DFT results

α-Al2O3 [R-3c], Ga on Al's site next to a vacancy of Al, charge 0, spin 3/2, about C1 symmetry, nucleus: O with 3 Al at 1.87 to 1.94 Å, 3.23 Å from the atom with the most spin by r²SCAN on HSE06 geometries (remark: a state with opposed spins is lower; the ground state is unsure; in a test radical the isotropic part was over 25% off the all-electron value) -> ¹⁷O A_iso -30.0 MHz, A_dip(¹⁷O) (A∥ = A_iso + 2A_dip) -36.8 MHz
quartz (SiO2) [No. 154], sulfur-sulfur pair (S_O–S_O), charge +1, spin 1/2, about C2 symmetry, nucleus: O with 2 Si at 1.59 to 1.63 Å, 3.17 Å from the atom with the most spin, mean of 2 alike by r²SCAN on HSE06 geometries (remark: in a test radical the isotropic part was over 25% off the all-electron value) -> ¹⁷O A_iso -0.44 MHz, A_dip(¹⁷O) (A∥ = A_iso + 2A_dip) -0.99 MHz
wurtzite ZnO [No. 186], silver-vacancy pair (Ag_Zn–Vac_O), charge 0, spin 1/2, about Cs symmetry, nucleus: O with 4 Zn at 1.94 to 2.00 Å, 4.35 Å from the atom with the most spin, mean of 2 alike by DD-PBE0 on HSE06 geometries (remark: this charge is never the stable one) -> ¹⁷O A_iso -10.9 MHz, A_dip(¹⁷O) (A∥ = A_iso + 2A_dip) -4.00 MHz, ¹⁷O quadrupole coupling constant -0.81 MHz, N↑ − N↓ in the atom's Voronoi cell 0.024 electrons
ordered Hf0.5Zr0.5O2 [No. 7], nitrogen-strontium pair (N_O–Sr_Hf), polar orthorhombic phase, Hf and Zr in alternate (001) planes, charge +2, spin 1/2, on the O site with 2 Hf and 1 Zr at a mean 2.11 Å, about C1 symmetry, nucleus: O with 1 N at 1.35 Å, 2 Hf at 2.35 Å and 2 Zr at 2.48 to 2.51 Å, 1.35 Å from the atom with the most spin by PBEsol on HSE06 geometries -> ¹⁷O A_iso -8.81 MHz, A_dip(¹⁷O) (A∥ = A_iso + 2A_dip) -30.2 MHz, ¹⁷O quadrupole coupling constant -10.7 MHz, N↑ − N↓ in the atom's Voronoi cell 0.172 electrons
antiferrodistortive SrTiO3, manganese dopant on a titanium site, charge -1, spin 2, about C1 symmetry, nucleus: O with 1 Mn at 1.92 Å, 1 Ti at 1.96 Å and 4 Sr at 2.70 to 2.79 Å, 1.92 Å from the atom with the most spin by HSE06 (remark: some of the distortion may be the host's own) -> ¹⁷O A_iso 0.20 MHz, A_dip(¹⁷O) (A∥ = A_iso + 2A_dip) 1.64 MHz, ¹⁷O quadrupole coupling constant -3.29 MHz, asymmetry parameter η 0.10, N↑ − N↓ in the atom's Voronoi cell 0.019 electrons, N_s↑ − N_s↓ in the atom's PAW sphere -0.001 electrons
hafnon (HfSiO4), lanthanum-phosphorus pair (La_Hf–P_Si), charge +1, spin 1/2, about C2v symmetry, nucleus: O with 1 Si at 1.62 Å, 1 Hf at 2.20 Å and 1 La at 2.29 Å, 2.64 Å from the atom with the most spin, mean of 2 alike by PBEsol on HSE06 geometries (remark: not a gapped ground state in this method) -> ¹⁷O A_iso -6.73 MHz, A_dip(¹⁷O) (A∥ = A_iso + 2A_dip) -12.5 MHz, ¹⁷O quadrupole coupling constant 2.65 MHz, N↑ − N↓ in the atom's Voronoi cell 0.085 electrons
monoclinic ZrO2 [No. 14], iridium dopant on a zirconium site, charge +1, spin 1, about C1 symmetry, nucleus: O with 1 Ir at 1.85 Å and 2 Zr at 2.18 to 2.27 Å, 1.85 Å from the atom with the most spin by HSE06 (remark: the ground state is unsure) -> ¹⁷O A_iso -13.0 MHz, A_dip(¹⁷O) (A∥ = A_iso + 2A_dip) 13.1 MHz, ¹⁷O quadrupole coupling constant -4.36 MHz, asymmetry parameter η 0.14, N↑ − N↓ in the atom's Voronoi cell 0.304 electrons, N_s↑ − N_s↓ in the atom's PAW sphere 0.005 electrons
rutile SnO2 [P42/mnm], S on O's site, charge +1, spin 1/2, about C2v symmetry, nucleus: O with 3 Sn at 2.07 to 2.08 Å, 2.9 Å from the atom with the most spin, mean of 4 alike by r²SCAN on HSE06 geometries (remark: this charge is never the stable one; in a test radical the isotropic part was over 25% off the all-electron value) -> ¹⁷O A_iso -4.28 MHz, A_dip(¹⁷O) (A∥ = A_iso + 2A_dip) -5.54 MHz
MgO [No. 225], lithium-titanium pair (Li_Mg–Ti_Mg), charge 0, spin 1/2, about Cs symmetry, nucleus: O with 1 Ti at 2.09 Å and 5 Mg at 2.12 to 2.13 Å, 2.09 Å from the atom with the most spin, mean of 2 alike by r²SCAN on HSE06 geometries (remark: in a test radical the isotropic part was over 25% off the all-electron value) -> ¹⁷O A_iso -2.71 MHz, A_dip(¹⁷O) (A∥ = A_iso + 2A_dip) -4.03 MHz
A-La2O3, silicon-vacancy pair (Si_La–Vac_O), charge 0, spin 1/2, on the O site with 4 La at a mean 2.39 Å, about Cs symmetry, nucleus: O with 4 La at 2.33 to 2.43 Å, 2.43 Å from the atom with the most spin, mean of 2 alike by PBEsol on HSE06 geometries (remark: this charge is never the stable one) -> ¹⁷O A_iso -0.47 MHz, A_dip(¹⁷O) (A∥ = A_iso + 2A_dip) -2.89 MHz, ¹⁷O quadrupole coupling constant 0.86 MHz, N↑ − N↓ in the atom's Voronoi cell 0.068 electrons
m-HfO2, fluorine-niobium pair (F_O–Nb_Hf), charge +1, spin 1/2, on the O site with 3 Hf at a mean 2.08 Å, about C1 symmetry, nucleus: O with 1 Nb at 2.08 Å and 3 Hf at 2.17 to 2.28 Å, 2.08 Å from the atom with the most spin by r²SCAN on HSE06 geometries (remark: in a test radical the isotropic part was over 25% off the all-electron value) -> ¹⁷O A_iso -1.76 MHz, A_dip(¹⁷O) (A∥ = A_iso + 2A_dip) -4.01 MHz
cubic Y2O3, germanium-germanium pair (Ge_Y–Ge_Y), charge -1, spin 1/2, on the Y site with 6 O at a mean 2.28 Å and the Y site with 6 O at a mean 2.28 Å, about C1 symmetry, nucleus: O with 1 Ge at 1.84 Å and 3 Y at 2.35 to 2.44 Å, 1.84 Å from the atom with the most spin by PBEsol on HSE06 geometries (remark: this charge is never the stable one) -> ¹⁷O A_iso -54.8 MHz, A_dip(¹⁷O) (A∥ = A_iso + 2A_dip) -13.1 MHz, ¹⁷O quadrupole coupling constant -4.18 MHz, N↑ − N↓ in the atom's Voronoi cell 0.086 electrons
InGaZnO4 [No. 10], tungsten dopant on an indium site, Ga and Zn ordered in rows, charge +2, spin 1/2, on the In site with 6 O at a mean 2.19 Å, about Ci symmetry, nucleus: O with 1 W at 2.01 Å, 1 Zn at 2.06 Å and 2 In at 2.22 to 2.24 Å, 2.01 Å from the atom with the most spin, mean of 2 alike by r²SCAN on HSE06 geometries (remark: sensitive to the k-mesh; in a test radical the isotropic part was over 25% off the all-electron value) -> ¹⁷O A_iso -10.1 MHz, A_dip(¹⁷O) (A∥ = A_iso + 2A_dip) -4.46 MHz
beta-Ga2O3 [No. 12], strontium dopant on a gallium site, charge +2, spin 3/2, on the Ga site with 6 O at a mean 2.00 Å, about Cs symmetry, nucleus: O with 2 Ga at 1.88 to 2.04 Å and 1 Sr at 2.39 Å, with the most spin, mean of 2 alike by r²SCAN on HSE06 geometries (remark: a lower, rearranged state exists; a state with opposed spins is lower; the ground state is unsure; in a test radical the isotropic part was over 25% off the all-electron value) -> ¹⁷O A_iso -37.4 MHz, A_dip(¹⁷O) (A∥ = A_iso + 2A_dip) -27.8 MHz
zircon-type ZrSiO4, yttrium dopant on a zirconium site, charge 0, spin 1/2, about C1 symmetry, nucleus: O with 1 Si at 1.60 Å, 1 Zr at 2.16 Å and 1 Y at 2.37 Å, 2.46 Å from the atom with the most spin by DD-PBE0 on HSE06 geometries (remark: the defect's images may have set the spin's place) -> ¹⁷O A_iso -3.73 MHz, A_dip(¹⁷O) (A∥ = A_iso + 2A_dip) -12.7 MHz, ¹⁷O quadrupole coupling constant 3.55 MHz, N↑ − N↓ in the atom's Voronoi cell 0.070 electrons
anatase TiO2 [No. 141], vanadium dopant on a titanium site, charge 0, spin 1/2, about Cs symmetry, nucleus: O with 2 Ti at 1.91 to 1.97 Å and 1 V at 1.95 Å, 1.95 Å from the atom with the most spin, mean of 2 alike by DD-PBE0 on HSE06 geometries -> ¹⁷O A_iso 2.05 MHz, A_dip(¹⁷O) (A∥ = A_iso + 2A_dip) -3.59 MHz, ¹⁷O quadrupole coupling constant -1.77 MHz, N↑ − N↓ in the atom's Voronoi cell 0.017 electrons